Computed values

With mBEEF, we obtain for Sb<sub>S</sub> (next to 3 Sn) in ZrSn<sub>3</sub>S<sub>4</sub>Se<sub>4</sub> (space group C2/m) (on 1 of 8 sublattice sites) (remark: doubtful: it includes the strain energy of another functional's geometry) a substitutional energy of 0.93 eV.
Calculations on a (110) film of YScCu (about 12 Å thick (on the ordered crystal's own axes)) with r²SCAN yield a vacuum work function of 3.04 eV.
Calculations on neutral V<sub>O</sub> in Ti<sub>3</sub>PtO (space group I4/mcm) (40-atom supercell, elemental reference states) with PBEsol yield an energy of formation of 5.90 eV.
Calculations on TiNb<sub>2</sub>Cu<sub>12</sub> (space group I4/m) with r²SCAN yield an electronic density of states near the Fermi level (within about 0.4 eV) of 0.543 states/eV per atom and an alloy formation enthalpy from the I4/m parent compounds NbCu<sub>4</sub> and TiCu<sub>4</sub> of 3.935 meV/atom.
With HISS, we obtain for Mg<sub>2</sub>NiSi(11-20) (space group P6<sub>3</sub>/mmc) (8.2 Å thick film) a calculated energy band gap of 0.00 eV.
Calculations on Sc<sub>5</sub>Se<sub>4</sub>S(110) (space group I4/m) (12.0 Å thick film) with rMS-RPBEl (remark: doubtful: it includes the strain energy of another functional's geometry) yield a surface energy σ of 0.53 J/m^2.
With r²SCAN, we obtain for Ca<sub>2</sub>MgAu<sub>3</sub>Al<sub>4</sub> (space group C222) an a-axis length of 6.065 angstrom, a unit cell dimension b of 6.071 angstrom and a unit cell dimension c of 11.15 angstrom.
With CAM-B3LYP, we obtain for Ga5AlN4P2 (space group P3) a calculated widest gap in the density of states around E<sub>F</sub> of 4.230 eV and a calculated highest occupied to lowest unoccupied eigenvalue gap of 4.230 eV.
Calculations on a (10-10)-oriented surface of kotulskite (PdTe) (7.2 Å thick film) with rev-vdW-DF2 yield a surface energy σ of 0.63 J/m^2.
Calculations on scheelite-type RbO<sub>4</sub>I with PBEsol (remark: doubtful: two programs disagree under PBEsol) yield a calculated lowest direct band-gap energy E<sub>dir</sub> of 2.344 eV.
Calculations on Mn<sub>9</sub>SiGe<sub>2</sub> (space group P-3m1) with HSE06 (remark: doubtful: the cell isn't fully relaxed) yield an electronic density of states near the Fermi level (within about 0.4 eV) of 0.540 states/eV per atom, a spin polarization near the Fermi level of -53.71 %, a largest local spin magnetic moment μ<sub>spin</sub> of 4.324 Bohr magnetons and an alloy formation enthalpy from the Pm-3m parent compounds Mn<sub>3</sub>Ge and Mn<sub>3</sub>Si of 3.815 meV/atom.
With MGGAC, we obtain for Cu<sub>Mn</sub> (7-fold site) in LaMn<sub>3</sub>Ge<sub>2</sub> (space group P6<sub>3</sub>/mmc) (16.7% Cu doping) a largest local spin magnetic moment μ<sub>spin</sub> of 4.157 Bohr magnetons.